1. gaseous ReO3H, name: hydridotrioxorhenium: binary-encounter-Bethe (BEB) theory on G0W0 levels//ωB97X-D3(BJ) (remark: not checked against measurements) 200 eV total electron ionisation (EI) cross-section 7.80 Å², 500 eV total electron ionisation (EI) cross-section 4.90 Å², 1000 eV total electron ionisation (EI) cross-section 3.06 Å²